Simulation summary

Crystal	Space group	System	Theory	Remark	Result	experiment
VIr2	I41/amd	(001) surface, 17.3 Å film	DFT (r2SCAN)	-	surface energy 3.47 J/m2	-
Zr3Ni4Bi2Sb2	Fmm2	V substituting for Zr (site 2 of 2), 1 in 9	DFT (r2SCAN)	-	net spin moment of the cell 1 μB; largest spin moment on one atom 1.493 μB	-
Sn₂Ca₆O	P3̄m1, #164	-	MACE-MPA-0 (machine-learned potential)	-	formation energy -1.10 eV/atom	-
Cu₄LaAsP₂	P4/nmm, #129	neutral antisite Cu on the La sublattice (Cu_{La}), 32-atom supercell	DFT (r2SCAN)	-	mean outward shift of the defect site's first shell of neighbours -0.048 Å; largest shift of a host atom 0.598 Å	-
CuLi₄Ni₇	Pm, #6	-	MACE-MPA-0 (machine-learned potential)	-	bulk modulus 91 GPa	-
AlIn₃As₂Sb₂	Pmm2, #25	Si dopant on an As site (Si_{As}) (next to 4 In), substitution level 1/8	DFT (LDA)	-	computed gap between filled and empty levels 0.000 eV	-
SnIn₃Sr₃Ge₂H₃	R3, #146	-	DFT-PBEsol	-	bulk modulus 44 GPa	-
chalcopyrite cadmium tin arsenide	-	Y dopant on a Cd site (Y_{Cd}), substitution level 1/8	DFT-PBEsol	-	substitution energy -0.87 eV	-
Zr₂HfSe₂Te₄	Cm, #8	2D sheet, layer number N = 1	DFT (LDA)	doubtful	work function 5.02 eV	-
(101̄1) Y₄SeS₂ surface	R3̄m, #166	slab thickness = 6.6 Å	BEEF-vdW	-	density of states within about 0.2 eV of the Fermi level 0.970 states/eV per atom	-
chalcopyrite ZGP	-	-	r2SCAN+rVV10	-	computed widest gap near the Fermi level 1.377 eV; computed gap between filled and empty levels 1.377 eV	band gap 2.2 eV
(100) Al₂InSb₃ surface	C2, #5	slab thickness = 13.3 Å	hybrid DFT (HSE06)	-	mean distance to the nearest neighbour 2.687 Å; distance between the film's outermost nuclei 11.60 Å; shortest distance between two atoms 2.634 Å	-
Au2Ag3	Fdd2	(100) surface, 9.7 Å film	r2SCAN+SOC	doubtful	density of states within about 0.2 eV of the Fermi level 0.248 states/eV per atom	-
GaCsP	Immm, #71	-	DFT-PBEsol	-	density of states within about 0.4 eV of the Fermi level 0.225 states/eV per atom	-
(110) CoMoVTi surface	F4̄3m, #216	slab thickness = 4.2 Å	hybrid DFT (HSE06)	-	computed band gap 0.00 eV	-
Ga₃InP₃As	Amm2, #38	neutral antisite P on the In sublattice (P_{In}), 32-atom simulation cell, with respect to the elemental phases	hybrid DFT (HSE06)	doubtful: it includes the strain energy of another functional's geometry	formation energy 2.80 eV	-